Computed values

GeSi7 (I-42m), same cell size and shape as SnSi7 by GFN1-xTB (tight binding) -> direction-averaged hole mass m_h (harmonic mean) 0.285 m₀, G_Hill 43.85 GPa, polycrystalline Young's modulus (Hill) 107.5 GPa, second-order elastic constant C11 109.5 GPa, second-order elastic constant C12 42.85 GPa
WMoSe4, nanosheet by DFT-PBEsol -> ionisation energy 5.27 eV
CaSO4 (F-43m), at 3 GPa by PBEsol0 -> computed electronic band gap 7.65 eV
Ti2Pt2GeSi (P-4m2), under biaxial strain of +1.5% in the (001) plane by DFT-PBEsol -> V/N 17.1 A^3/atom